C2H7N3S2 [P-1], at 2 GPa; r²SCAN+rVV10; electron effective mass: 1.43 m₀
rhombohedral CdZn3O4 [R-3m, No. 166], (0001) biaxial strain, ε = -2%; DFT (PBEsol); median of the optical transition energies: 6.523 eV; E(ε) − E(0): 7.846 meV/atom; mean biaxial stress (tension positive): -5.878 GPa
hexagonal Ti5Ta [P-62m, No. 189]; hybrid DFT (HSE06); DOS near E_F (about ±0.2 eV): 0.954 states/eV per atom
rocksaline MgMoN2, (0001) biaxial strain, ε = +1.5%; DFT-LDA; electron effective mass: 0.57 m₀